DFT results

GaAlN2 [P3m1] by r²SCAN -> first moment of the normalized gallium partial phonon density of states 247 cm⁻¹, first moment of the normalized aluminum partial phonon density of states 429 cm⁻¹, first moment of the normalized nitrogen partial phonon density of states 612 cm⁻¹
Eu1 I2 [Pnma] by r²SCAN+rVV10 -> first moment of the normalized europium partial phonon density of states 76 cm⁻¹, first moment of the normalized iodine partial phonon density of states 75 cm⁻¹